First-principles data

| Crystal | Symmetry | Case | Functional | Remark | Result |
|---|---|---|---|---|---|
| beta-N₄Si₃ | P6₃/m | silicon–carbon defect pair (Si_N–C_N), charge +1, spin 1/2, on the N site with 3 Si at a mean 1.73 Å and the N site with 3 Si at a mean 1.73 Å, about C1 symmetry, nucleus: Si with 3 N at 1.69 to 1.70 Å and 1 Si at 2.32 Å, 2.32 Å from the atom with the most spin | hybrid DFT (HSE06) | this charge is never the stable one | Voronoi spin population of the atom 0.181 electrons; s-projected spin magnetization within the atom's PAW sphere 0.012 electrons; atomic p spin population ρp (PAW sphere) 0.057 electrons; atomic d spin population ρd (PAW sphere) 0.030 electrons |
| Al_Si at the coincidence interface of tetragonal WSi₂(110) with 3C-SiC(111) terminated by Si | - | one solute atom per 0.71 nm², matched at 4:9 surface cells, rotated by 0.2°, SiC strained by -1.7% and -2.5% | RPBE | the same calculation in r2SCAN missed its lab check; an idealized interface, with no sites tried inside the SiC; includes a transfer of charge that parted faces wouldn't have | ΔW_sep per solute atom (Rice-Wang), solute on the SiC fracture surface, negative for embrittlement -0.28 eV |
| gas-phase dissociation VH(NHMe)3⁻ → V(NHMe)3⁻ + H | - | - | ωB97M-V//ωB97X-D3(BJ) | not checked against measurements | fragmentation energy at 0 K 2.91 eV |
| RuTi | Pm-3m | vacancy-assisted silicon migration, on Ru's site, paired with a vacancy of Ru | RPBE on r2SCAN geometries | not checked against measurements; a structure wasn't relaxed in its final electronic state; an upper bound; activation energies built on it missed their lab check | migration barrier in all three dimensions 3.77 eV; highest saddle-point energy for solute jumps, relative to the most stable solute–vacancy pair 2.16 eV |
| Co_Ru substitutional defect at the coincidence-site interface of RuAl(110) and cubic (3C) SiC(111) with Si termination | - | substituting on the most open Ru site, one solute atom per 1.64 nm², matched at 13:20 surface cells, rotated by 16.1°, SiC strained by 0.8% and -1.3% | DFT (r2SCAN) | not checked against measurements; an idealized interface, with no sites tried inside the SiC | E_seg vs. substitutional solute in bulk RuAl (E_seg < 0: segregation favored) 0.33 eV |
| wurtzite GaN | P6₃mc | vacancy–manganese defect pair (V_Ga–Mn_Ga), charge 0, spin 5/2, about Cs symmetry, nucleus: Ga with 4 N at 1.92 to 1.95 Å, 5.54 Å from the atom with the most spin, mean of 2 alike | hybrid DFT (HSE06) | may be spin-contaminated | e²qQ/h for ⁶⁹Ga 11.4 MHz; quadrupole asymmetry parameter 0.22; Voronoi spin population of the atom -0.005 electrons; s-projected spin magnetization within the atom's PAW sphere -0.006 electrons; atomic p spin population ρp (PAW sphere) -0.011 electrons; atomic d spin population ρd (PAW sphere) 0.009 electrons |
| amorphous 2:1:3 indium-gallium-zinc oxide | - | In atom (bonded to 5 O; 2.72 Å from the defect) at interstitial H (charge +1; as a hydroxyl; nearest metals In at 2.6 Å, Ga at 2.6 Å, In at 2.7 Å, In at 3.1 Å and In at 3.2 Å) | HSE06 on r2SCAN geometries | such values missed their lab check, which had only other elements; a learned potential made the glass; includes a lasting rearrangement of the glass | QCC C_Q for In-115 -158 MHz |
| O vacancy with added F near the interface of SiO₂ on the polar faces of 4H-SiC | - | 0.7 Å into the amorphous SiO2 from interface 2, the C face, (000-1), of 4H-SiC against SiO2 | DFT (r2SCAN) | one site in one model; its depth differs with its charge; the same calculation in HSE06 missed its lab check | defect level (0/-1) above EV of 4H-SiC 1.39 eV |
| hexagonal La₂O₃ | P-3m1 | yttrium–strontium defect pair (Y_La–Sr_La), charge 0, spin 1/2, about C1 symmetry, nucleus: Sr with 7 O at 2.42 to 2.88 Å, part of the defect, 2.72 Å from the atom with the most spin | r2SCAN on HSE06 geometries | a lower, rearranged state exists | nuclear quadrupole coupling constant of ⁸⁷Sr 54.1 MHz; Voronoi spin population of the atom -0.006 electrons |
| 5-atom cluster of zinc on an α-cristobalite SiO₂(101) slab terminated with 4.9 single silanols nm⁻² | - | lowest form found, unreacted with the surface | DFT (PBEsol) | the same calculation in r2SCAN+rVV10 missed its lab check; a larger cell may hold a lower, longer shape | per-atom dissociation energy of the supported cluster into isolated adatoms 0.38 eV; single-atom removal energy, referenced to an isolated adatom on the surface 0.30 eV; E/atom above the bulk metal 1.14 eV; Eb = (E_slab + n E_atom − E_cluster/slab)/n 0.44 eV; fragmentation energy into adsorbed clusters of 3 and 2 atoms 1.17 eV |
| Al atom inserted into amorphous HfAl₂O₅ | - | charge +3, mean over cells | PBEsol on r2SCAN geometries | not checked against measurements; a learned potential made the glass; a saddle is unconfirmed; may be too low, as a lower state was found; a lower path may be missing; the glass settles at the lowest site, which raises the barrier | Em for migration 10 Å away from the lowest-energy site 3.78 eV |
| amorphous SiOCN with 11% H (modelled as Si40O40N18C10H14) | - | reaction Si-O + HBr → Si-Br + H-O of one molecule with one Si-O bond, at one 1.63 Å bond picked for a low transition state, with the attacked Si bonded to 4 O, and the leaving O to 2 Si at an angle of 144° to the bond | rev-vdW-DF2 on r2SCAN+rVV10 geometries | the same calculation in r2SCAN+rVV10 missed its lab check on reaction energies; the glass is a bond-switching model | E(product) − E(empty glass) − E(free molecule) -0.13 eV |
| amorphous In-Ga-O with In:Ga = 1:5 | - | O atom (bonded to 2 In and 1 Ga at 1.88 to 2.15 Å), defect-free, quenched sample 3 | DFT (r2SCAN) | such values missed their lab check; a learned potential made the glass | oxygen-17 quadrupolar coupling C_Q 5.49 MHz; η (EFG) 0.43 |
| Ni(EtCp)2 adsorbed on Ni/Si-terminated NiSi(111) precovered with 2.6 H per nm² | - | 1.54 nm² cell | rev-vdW-DF2 | this method missed its lab check on clean surfaces | adsorption energy (negative values indicate binding) -1.79 eV; change in E_ads with respect to the pristine surface (positive = less strongly bound) 0.36 eV |
| Ru | P6₃/mmc | randomly distributed substitutional Ti on Ru sites, 12.0 per 100 lattice sites | DFT (PBEsol) | - | crystal density 11.7 g/cm^3; volume change relative to the perfect crystal with the same number of lattice sites (uncertainty at least 0.5 percentage points) 1.9 % |
| an extra Ag atom in organosilicate glass (SiCOH) with one methyl group to three Si | - | charge +2, Fermi level at mid-gap, mean over cells' lowest sites | DD-PBE0 on r2SCAN geometries | not checked against measurements; the glass is a bond-switching model | dissolution energy with respect to a free Ag atom 2.28 eV |